## Co1 Fe1 Ge2 Sc4 Si2 (Cm)
r2SCAN meta-GGA results
average distance from Fe to its 4 nearest neighbors: 2.316 Å
average distance from Co to its 4 nearest neighbors: 2.321 Å

## Ca1 P1 Pt1 (11-20) (P63/mmc), 8.0 Å thick film
r2SCAN+SOC results
E_vac − EF: 3.92 eV

## Co4 Rh1 (I4/mmm)
HSE06 hybrid DFT results
net magnetic moment μ: 1.73 Bohr magnetons per atom

## Ir2PtCo3 (P4/mmm)
PET-OMat-S (machine-learned potential) results
bulk modulus: 143 GPa

## NaN3 (R-3m), (10-10) surface, 5.3 Å film
DFT-LDA results
electron affinity χ: 2.38 eV

## ferroelectric LiNbO3 (R3c), Te substituting for Li, 1 in 8
r2SCAN meta-GGA results
energy of substitution: 8.73 eV

## S2 Te1 Zn3 (10-10) (P63mc), 3.4 Å thick film
HSE03+SOC results
valence band maximum below the vacuum level: 5.23 eV

## O5 V1 Y2 (C2/c)
WC results
largest single-site spin moment (m_max): 0.868 μB